Simulation summary

compound; space group; system; method; density of electronic states g(E) within roughly 0.2 eV on either side of the Fermi level [states/eV per atom]; E_strain [meV atom⁻¹]; half-trace of the in-plane stress tensor (compression negative) [GPa]
ordered Ba2Zn0.5Cd0.5; Cmmm, orthorhombic; biaxial ε∥ = -4.5%, (001) plane; PBEsol; 1.058; 19.26; -1.768